First-principles data

## Si2N2O in Cmc21, P on the Si site neighboring B on the Si site, charge 0, C1 symmetry, local vibrational mode: the highest of 2, mainly a stretch of O-P
RPBE at r2SCAN's lattice results
remark: its lab check passed, but had no case like this; may lie within the host's longitudinal optical band
harmonic vibrational frequency: 1195 cm-1

## zircon-type ZrSiO4, P on the Si site neighboring F on the O site, charge 0, Cs symmetry, local vibrational mode: the only one, mostly of atoms other than the defect's P and F, in a phonon gap
RPBE at r2SCAN's lattice results
remark: its lab check passed, but had no case like this
harmonic vibrational frequency: 825 cm-1

## Si(001)-(2×1) surface terminated with hydrogen except at the reaction site, band of the umbrella of SiH3 bonded to C (one mode per cell) at the reacting site after the step Si2H6(g) → SiH3* + SiH3* (at the two atoms of one dimer (bare Si and bare C)), cell covering 2.4 square nanometres
rev-vdW-DF2 results
remark: the product may have lower forms
harmonic frequency: 897 cm-1

## pristine Al(111), band of the Al-F stretch of F bonded to Al and Mo (mixed with the Mo-F stretch of F bonded to Mo; the higher in wavenumber of 2 such; one mode per cell) at the reacting site after the step MoF6 → MoF5* + F*, cell covering 1.1 square nanometres
r2SCAN+rVV10 results
remark: such values missed their lab check in r2SCAN+rVV10; the product may have lower forms
harmonic frequency: 594 cm-1

## pristine Mo(110), band of the bend of CH bonded to two C and O (the higher in wavenumber of 2 such; one mode per cell) at the reacting site after the step AlMe2(OiPr) → AlMe(OiPr)* + Me*, cell covering 1.1 square nanometres
rev-vdW-DF2 results
remark: such values missed their lab check in r2SCAN+rVV10; the product may have lower forms
harmonic frequency: 1301 cm-1

## hydroxylated (101) face of α-cristobalite SiO2 with 4.9 OH nm⁻² present as single silanols, band of the bend of OH bonded to Hf and Si (the higher in wavenumber of 2 such; one mode per cell) at the reacting site after the step Hf-O-H* + InMe3 → Hf-O-InMe2* + CH4 (earlier: HfCl4 binds at O-H and loses Cl as HCl, then H2O replaces the grafted group's Cl with OH, releasing HCl (three times)), cell covering 1.6 square nanometres
rev-vdW-DF2 results
remark: such values missed their lab check in r2SCAN+rVV10; the product may have lower forms
harmonic frequency: 950 cm-1

## pristine Ge(100) in the p(2×2) asymmetric-dimer structure, band of the C-H stretch of CH3 bonded to C (one mode per cell) at the reacting site after the step Hf(NEtMe)4 → Hf(NEtMe)3* + NEtMe*, cell covering 1.3 square nanometres
PBEsol results
remark: another conformer than in r2SCAN+rVV10; the product may have lower forms
harmonic frequency: 2990 cm-1

## bare GaN(10-10), band of the antisymmetric Ga-N stretch of N bonded to three Ga and Mo (the 3rd highest in wavenumber of 3 such; one mode per cell) at the reacting site after the step MoO2Cl2 → MoO2Cl* + Cl*, 1.0 nm² cell
r2SCAN+rVV10 results
remark: the product may have lower forms
harmonic frequency: 497 cm-1

## β-Si3N4(0001) surface terminated with 6.0 NH2 and 6.0 NH per nm², band of the N-H stretch of hydrogen-bonded NH2 bonded to Hf and Si (the higher in wavenumber of 2 such; one mode per cell) at the reacting site after the step N-HfCl3* + NH3 → N-HfCl2(NH2)* + HCl (earlier: HfCl4 binds at N-H and loses Cl as HCl), cell covering 1.5 square nanometres
PBEsol results
remark: such values missed their lab check in r2SCAN+rVV10; the product may have lower forms
harmonic frequency: 3227 cm-1

## CuAu-I ordered In0.5Ga0.5As, vacant Ga site neighboring Si on the In site, In and Ga in alternate (001) planes (the real alloy is mostly random), charge -2, C1 symmetry, local vibrational mode: the 3rd highest of 3
r2SCAN results
harmonic vibrational frequency: 334 cm-1
ω_harm (64-site cell, 1 k-point): 335 cm-1
wavenumber ν̃ in the harmonic approximation (Si-30 replacing Si-28 on the defect's Si site): 325 cm-1

## hydroxylated hexagonal La2O3(0001), with 10.0 OH per nm², band of the O-H stretch of weakly hydrogen-bonded OH bonded to three La (the lower in wavenumber of 2 such; one mode per cell), 1.2 nm² cell
rev-vdW-DF2 results
remark: such values missed their lab check in r2SCAN+rVV10; one of several forms of this termination
harmonic frequency: 3582 cm-1

## hydroxylated m-HfO2(-111) (2.3 terminal OH and 2.3 μ-OH per nm²), loss peak (mostly the O-H stretch of OH bonded to Hf) in the infrared difference spectrum (after less before, reacting groups only, field normal to the surface, 20 cm-1 line width) of the step O-H* + InMe3 → O-InMe2* + CH4, cell covering 1.3 square nanometres
r2SCAN+rVV10 results
remark: such values missed their lab check in r2SCAN+rVV10; noisy force constants; the product may have lower forms
harmonic frequency: 3809 cm-1